Li4Al3GaO8 (space group P1, No. 1) by r2SCAN+rVV10 (remark: doubtful: it includes the strain energy of another functional's geometry) => energy of mixing ΔE_mix (reference states: LiGaO2 and LiAlO2, both in space group Pna21) 1.920 meV per atom
Li2AlGaO4 (space group Pc) by r2SCAN meta-GGA => energy of mixing ΔE_mix (reference states: LiGaO2 and LiAlO2, both in space group Pna21) 2.581 meV per atom